{"formula": "elementary step (CH3)2NNH2* → CH3N(CH2)NH2* + H* on CH2CHCHCH2-covered Mo(110) with 1.8 preadsorbed CH2CHCHCH2 per nm²", "case": "1.12 nm² cell", "xc": "rev-vdW-DF2", "remark": "this method missed its lab check on clean surfaces' barriers", "activation energy (E_a) relative to the adsorbed reactant state [eV]": 0.35, "TS energy shift, covered minus clean surface, gas-referenced [eV]": 0.26}
{"formula": "substitutional Cl at the O site in amorphous InGaZnO4", "case": "at an O site originally bonded to Ga at 1.90 Å, Zn at 2.13 Å, In at 2.18 Å, In at 2.25 Å", "xc": "HSE06 (relaxed in HSE06)", "remark": "a learned potential made the glass; not checked against measurements; one site in one model; the ion has left its site, so it's more like an interstitial near a neutral vacancy; includes a lasting rearrangement of the glass", "(−/+) level's depth below the conduction band minimum [eV]": -0.55}
{"formula": "the gas-phase reaction AlMe2(iBu) → AlHMe2 + Me2C=CH2", "xc": "transition-state theory on r2SCAN-D4//PBE0-D3(BJ)", "remark": "not checked against measurements; the saddle lies below the separated products", "base-10 logarithm of the high-pressure limiting rate constant (in s⁻¹) at 200 °C": 2.3, "base-10 logarithm of the high-pressure limiting rate constant (in s⁻¹) at 300 °C": 4.1, "base-10 logarithm of the high-pressure limiting rate constant (in s⁻¹) at 400 °C": 5.4}
{"formula": "non-crystalline In–Ga–Zn oxide with [In]:[Ga]:[Zn] = 4:2:3", "case": "O atom (neighbours Ga at 1.83 Å (which has 4 O), Ga at 1.97 Å (5 O), In at 2.15 Å (6 O)), defect-free, quenched sample 1, 1 eV broadening, energy scale calibrated to ZnO's measured peak", "xc": "LAK with a full core hole on r2SCAN geometries", "remark": "not checked against measurements; a learned potential made the glass", "peak absorption cross section at the oxygen K edge (1st peak out of 2) [Mb]": 1.05, "O K-edge XAS peak cross-section (peak 2 of 2) [Mb]": 0.86}
{"formula": "cleavage of the WCl4–Br bond in gas-phase WCl4Br", "xc": "r2SCAN-D4//ωB97X-D3(BJ)", "remark": "not checked against measurements", "bond dissociation energy D_0 [eV]": 2.32}
{"formula": "gaseous NiCl2(PMe3)2", "xc": "ωB97M(2)//PBE0-D3(BJ)", "remark": "a ground state's spin is unsure", "singlet–triplet splitting, E_T − E_S [kJ mol⁻¹]": 88.7}
{"formula": "non-crystalline In–Ga–Zn oxide with [In]:[Ga]:[Zn] = 1:3:2", "case": "O atom (bonded to 1 In, 1 Ga and 1 Zn; to 2 In and 1 Zn without the defect; 2.68 Å from the defect) at interstitial H (charge -1; as H on metal; nearest metals Zn at 1.9 Å, In at 1.9 Å, Ga at 2.6 Å, In at 2.8 Å and Zn at 2.8 Å)", "xc": "HSE06 on r2SCAN geometries", "remark": "such values missed their lab check; a learned potential made the glass; usually not the lowest form at this charge; includes a lasting rearrangement of the glass", "NQCC C_Q for ¹⁷O [MHz]": 5.58}
{"formula": "polar orthorhombic HfO2", "sg": "Pca2_1, #29", "case": "N_O, charge +2, spin 1/2, on the O site with 3 Hf at a mean 2.10 Å, about C1 symmetry", "xc": "DD-PBE0 on HSE06 geometries", "remark": "the electron may be partly the host's own", "spin population summed over all Hf atoms [electrons]": 0.01, "spin population summed over all N atoms [electrons]": 0.75, "spin population summed over all O atoms [electrons]": 0.23}
{"formula": "gaseous ZnMe(nPr)", "case": "name: methyl(propyl)zinc", "xc": "binary-encounter-Bethe (BEB) theory on Hartree-Fock orbitals with an ωB97M-V threshold", "remark": "not checked against measurements", "total ionisation cross section σ_ion for 70 eV electrons [Å²]": 14.1, "total ionisation cross section σ_ion for 100 eV electrons [Å²]": 13.8, "total ionisation cross section σ_ion for 200 eV electrons [Å²]": 11.2, "total ionisation cross section σ_ion for 500 eV electrons [Å²]": 6.85, "total ionisation cross section σ_ion for 1000 eV electrons [Å²]": 4.27}
{"formula": "amorphous SiO2 surface at a coverage of 4.1 F atoms per nm²", "case": "surface O atom (bonded to Si, and to Mo of the adsorbate; 0.1 Å above the adsorbate-free surface's top heavy atom) beside reacted MoOCl4 (split into Cl3MoO (on O) and Cl (on Si)), coverage 0.69 per nm²", "xc": "HSE06 ΔSCF on r2SCAN+rVV10 geometries", "remark": "its lab check passed, but had no case like this; one small patch, and a learned potential made the glass; the surface is metastable, as it has a lower form; other products may be lower", "binding energy E_b of the oxygen 1s level with respect to the vacuum level of the surface without adsorbates (calibrated to one measured line) [eV]": 538.05, "O 1s binding energy shift relative to the substrate peak [eV]": -0.75}
{"formula": "non-crystalline In–Ga–Zn oxide with [In]:[Ga]:[Zn] = 1:1:2", "case": "Ga atom (neighbours O at 1.81, 1.88 and 1.96 Å; H at 1.57 Å; nearest metal Zn at 2.79 Å; 1.57 Å from the defect) at an O vacancy holding two H (charge 0; as two H on metals; the missing O was bonded to 1 In, 1 Ga and 2 Zn; nearest metals In at 1.9 Å, Zn at 2.4 Å, Zn at 2.4 Å, Ga at 2.7 Å and Zn at 3.4 Å)", "xc": "r2SCAN", "remark": "not checked against measurements; a learned potential made the glass; includes a lasting rearrangement of the glass; with the core hole its sign may differ", "initial-state Ga 1s core-level shift (CLS) from the mean Ga binding energy in the defect-free film [eV]": 0.22, "initial-state Ga 1s core-level shift (CLS) from the same atom's binding energy in the pristine structure [eV]": 0.59}
{"formula": "InH2⁺ + OH + 2e⁻ channel in electron ionization of gas-phase InH2(OH)", "xc": "CCSD(T)//ωB97X-D3(BJ)", "remark": "not checked against measurements", "minimum energy thermochemically required for the reaction at 0 K [eV]": 10.67}
{"formula": "amorphous GaZnO_x (Ga/Zn = 5/1)", "case": "O atom (bonded to 3 Ga at 1.91 to 1.99 Å), defect-free, quenched sample 2", "xc": "LAK on r2SCAN geometries", "remark": "such values missed their lab check; a learned potential made the glass", "NQCC C_Q for ¹⁷O [MHz]": 4.75}
{"formula": "Ru", "sg": "P6_3/mmc, #194", "case": "Mo solute atom at the (0001) surface, unreconstructed, with the A step (close-packed, with a square microfacet), on the vicinal (01-19) surface with terraces 10.5 Å wide on average, between A and B steps in turn, one Mo per 8.1 Å of step, with Mo as an adatom on the terrace, in an fcc hollow", "xc": "PBEsol", "Δz above the unrelaxed top layer of the terrace [Å]": 1.67, "minimum Mo-Ru distance [Å]": 2.32}
{"formula": "hcp Re", "sg": "P63/mmc", "xc": "r2SCAN", "remark": "the lattice has imaginary phonons at 295 K in one or more functionals", "cell length a [Å]": 2.7583, "unit-cell edge length c [Å]": 4.462, "experiment": "a = 2.76 Å (hexagonal)"}
{"formula": "Ag_Cu defect 2.1 Å below the Cu(111) surface", "xc": "rev-vdW-DF2", "vertical position of Ag above the clean surface's outermost atoms [Å]": -2.02, "Ag offset from the lattice site [Å]": 0.04, "minimum Ag–Cu interatomic distance [Å]": 2.59, "net charge on silver (Bader partitioning) [e]": -0.16, "largest shift in a host atom's position [Å]": 0.12}